First-principles data

With r2SCAN+rVV10, we obtain for the band of the C-C stretch of CH bonded to two C and Hf (mixed with the bend of CH bonded to two C and Hf; the higher in wavenumber of 2 such; 4 modes per cell) at the reacting site after the step O-H* + HfCp2Cl2 → O-Hf(C5H5)2Cl* + HCl on HfO2(-111) (monoclinic, hydroxylated, terminal OH 2.3/nm², bridging OH 2.3/nm²) (1.3 nm² surface cell) (remark: such values missed their lab check in r2SCAN+rVV10; the product may have lower forms) a harmonic wavenumber of the band's lowest mode of 1390 cm-1 and a harmonic wavenumber of the band's highest mode of 1397 cm-1. Calculations on the band of the antisymmetric deformation of CH3 bonded to N (mixed with the umbrella of CH3 bonded to N; 12 modes per cell) at the reacting site after the step Si-H* + Hf(NMe2)4 → Si-Hf(NMe2)3* + HNMe2 on 4H-SiC(0001), with one H on each top Si atom (1.0 nm² cell) with r2SCAN+rVV10 (remark: the product may have lower forms) yield a harmonic wavenumber of the band's lowest mode of 1455 cm-1, a harmonic wavenumber of the band's highest mode of 1508 cm-1, a harmonic wavenumber (as seen by a field normal to the surface) of 1469 cm-1 and a harmonic wavenumber (as seen by a field parallel to the surface) of 1478 cm-1. Calculations on the band of the bend of GeH bonded to three Ge (2 modes per cell) at the reacting site before the step S-H* + MoO2Cl2 → S-MoO2Cl* + HCl on (2×1)-reconstructed Ge(100) surface with each dimer capped by one SH and one H and all SH on the same side of the row (1.3 nm² surface cell) with r2SCAN+rVV10 yield a harmonic wavenumber of the band's lowest mode of 540 cm-1 and a harmonic wavenumber of the band's highest mode of 556 cm-1. Calculations on the band of the Si-N stretch of NH2 bonded to Si (mixed with the motion of the slab's own bonds; 2 modes per cell) at the reacting site after the step N-H* + Ru(EtCp)(dmpd) → N-Ru(EtCp)* + Hdmpd (dmpd = 2,4-dimethylpentadienyl) on β-Si3N4(0001) with 6.0 NH2 and 6.0 NH per nm² (1.5 nm² cell) with r2SCAN+rVV10 (remark: such values missed their lab check in r2SCAN+rVV10; the product may have lower forms) yield a harmonic wavenumber of the band's lowest mode of 855 cm-1 and a harmonic wavenumber of the band's highest mode of 861 cm-1. Calculations on the band of the antisymmetric C-H stretch of CH3 bonded to N (the higher in wavenumber of 2 such; 5 modes per cell) at the reacting site after the step O-H* + HfCp(NMe2)3 → O-Hf(NMe2)3* + CpH on α-cristobalite SiO2(101) with a single-silanol density of 4.9 nm⁻² (1.6 nm² surface cell) with r2SCAN+rVV10 (remark: such values missed their lab check in r2SCAN+rVV10; the product may have lower forms) yield a harmonic wavenumber of the band's lowest mode of 3045 cm-1 and a harmonic wavenumber of the band's highest mode of 3113 cm-1. With r2SCAN+rVV10, we obtain for the band of the rock of CH3 bonded to Si (the 2nd highest in wavenumber of 3 such; 2 modes per cell) at the reacting site before the step O-SiMe3* + Al2Me6 → O-Al2Me5* + SiMe4 (earlier: SiMe3(NMe2) binds at O-H and loses NMe2 as HNMe2) on hydroxylated (0001) surface of α-Al2O3 at a bridging OH coverage of 15.3 nm⁻² (1.4 nm² surface cell) (remark: such values missed their lab check in r2SCAN+rVV10) a harmonic wavenumber of the band's lowest mode of 758 cm-1 and a harmonic wavenumber of the band's highest mode of 763 cm-1. With r2SCAN+rVV10, we obtain for the band of the antisymmetric deformation of CH3 bonded to Al (2 modes per cell) at the reacting site after the step O-H* + O-AlMe2* → (O)2AlMe* + CH4 (earlier: AlMe3 monomer binds at O-H and loses Me as CH4) on amorphous InGaZnO4 with a surface OH density of 6.9 nm⁻² (1.2 nm² surface cell) (remark: such values missed their lab check in r2SCAN+rVV10; one small patch, and a learned potential made the glass; noisy force constants; the product may have lower forms) a harmonic wavenumber of the band's lowest mode of 1431 cm-1 and a harmonic wavenumber of the band's highest mode of 1437 cm-1. Calculations on the band of the umbrella of CH3 bonded to N (mixed with the antisymmetric deformation of CH3 bonded to Si; 2 modes per cell) at the reacting site after the step SiMe3(NMe2) → SiMe3* + NMe2* on GaAs(110), clean surface (1.4 nm² surface cell) with r2SCAN+rVV10 (remark: the product may have lower forms) yield a harmonic wavenumber of the band's lowest mode of 1419 cm-1 and a harmonic wavenumber of the band's highest mode of 1443 cm-1. Calculations on the band of the antisymmetric deformation of CH3 bonded to C (4 modes per cell) at the reacting site after the step ZnEt2 → ZnEt* + Et* on pristine Ru(0001) (1.0 nm² surface cell) with r2SCAN+rVV10 (remark: such values missed their lab check in r2SCAN+rVV10; the product may have lower forms) yield a harmonic wavenumber of the band's lowest mode of 1461 cm-1 and a harmonic wavenumber of the band's highest mode of 1483 cm-1. Calculations on the band of the rock of CH3 bonded to N (mixed with the antisymmetric N-C stretch of CH3 bonded to N; the 3rd highest in wavenumber of 3 such; 7 modes per cell) at the reacting site after the step Hf(NMe2)4 → Hf(NMe2)3* + NMe2* on bare Al(111) (1.1 nm² cell) with r2SCAN+rVV10 (remark: such values missed their lab check in r2SCAN+rVV10; the product may have lower forms) yield a harmonic wavenumber of the band's lowest mode of 1067 cm-1 and a harmonic wavenumber of the band's highest mode of 1099 cm-1. With r2SCAN+rVV10, we obtain for the band of the bend of OH bonded to three La (mixed with the bend of OH bonded to Hf and two La; the 3rd highest in wavenumber of 3 such; 6 modes per cell) at the reacting site after the step O-H* + HfCl4 → O-HfCl3* + HCl on hydroxylated hexagonal La2O3(0001) at a coverage of 10.0 OH per nm² (1.2 nm² surface cell) (remark: such values missed their lab check in r2SCAN+rVV10; one of several forms of this termination; the product may have lower forms; less sure, as it couples to atoms that were held) a harmonic wavenumber of the band's lowest mode of 487 cm-1, a harmonic wavenumber of the band's highest mode of 543 cm-1, a harmonic wavenumber (as seen by a field normal to the surface) of 533 cm-1 and a harmonic wavenumber (as seen by a field parallel to the surface) of 499 cm-1. With r2SCAN+rVV10, we obtain for the band of the Mo-F stretch of F bonded to Mo and W (mixed with the W-F stretch of F bonded to Mo and W; 2 modes per cell) at the reacting site after the step WF4* → WF3* + F* (earlier: WF6 dissociates at its bond to F, then the fragment gives F to the face) on pristine Mo(110) (1.1 nm² surface cell) (remark: such values missed their lab check in r2SCAN+rVV10; the product may have lower forms) a harmonic wavenumber of the band's lowest mode of 351 cm-1 and a harmonic wavenumber of the band's highest mode of 363 cm-1. Calculations on the band of the antisymmetric deformation of SiH3 bonded to Si (4 modes per cell) at the reacting site after the step Si2H6(g) → SiH3* + SiH3* (at the two atoms of one dimer (bare Si and bare Si)) on otherwise H-terminated Si0.75Ge0.25(001)-(2×1) (2.4 nm² surface cell) with r2SCAN+rVV10 (remark: the product may have lower forms) yield a harmonic wavenumber of the band's lowest mode of 933 cm-1 and a harmonic wavenumber of the band's highest mode of 939 cm-1. Calculations on the band of the skeletal bend at CH bonded to two C and Ru (mixed with the antisymmetric Ru-C stretch of CH bonded to two C and Ru; skeletal bend at C bonded to two C, Ir and Ru; the lower in wavenumber of 2 such; 4 modes per cell) at the reacting site after the step RuCp2 → C10H9Ru* + H* (RuCp2 dissociates at a C-H bond of a ring) on Ir(111) surface with a (2×2) overlayer of O in fcc hollows at 0.25 ML coverage (1.0 nm² surface cell) with r2SCAN+rVV10 (remark: such values missed their lab check in r2SCAN+rVV10; the product may have lower forms) yield a harmonic wavenumber of the band's lowest mode of 570 cm-1 and a harmonic wavenumber of the band's highest mode of 615 cm-1. Calculations on the band of the C-H stretch of CH bonded to two C and two Ta (4 modes per cell) at the reacting site after the step RuCp2 → Ru(C5H5)* + C5H5* on pristine Ta(110) (1.2 nm² surface cell) with r2SCAN+rVV10 (remark: such values missed their lab check in r2SCAN+rVV10; the product may have lower forms) yield a harmonic wavenumber of the band's lowest mode of 3046 cm-1 and a harmonic wavenumber of the band's highest mode of 3072 cm-1. Calculations on the band of the bend of SiH bonded to three Si (4 modes per cell) at the reacting site after the step O-H* + O-MoO2Cl* → (O)2MoO2* + HCl (earlier: MoO2Cl2 binds at O-H and loses Cl as HCl) on (2×1)-reconstructed Si(100) surface with each dimer capped by one OH and one H and all OH on the same side of the row (1.2 nm² surface cell) with r2SCAN+rVV10 (remark: the product may have lower forms) yield a harmonic wavenumber of the band's lowest mode of 605 cm-1 and a harmonic wavenumber of the band's highest mode of 627 cm-1. Calculations on the band of the antisymmetric C-H stretch of CH3 bonded to Si (6 modes per cell) at the reacting site after the step O-H* + SiMe3(NMe2) → O-SiMe3* + HNMe2 on hydroxylated cubic bixbyite Y2O3(111) at a bridging OH coverage of 3.1 per nm² (1.9 nm² surface cell) with r2SCAN+rVV10 (remark: such values missed their lab check in r2SCAN+rVV10; the product may have lower forms) yield a harmonic wavenumber of the band's lowest mode of 3025 cm-1, a harmonic wavenumber of the band's highest mode of 3088 cm-1, a harmonic wavenumber (as seen by a field normal to the surface) of 3070 cm-1 and a harmonic wavenumber (as seen by a field parallel to the surface) of 3064 cm-1.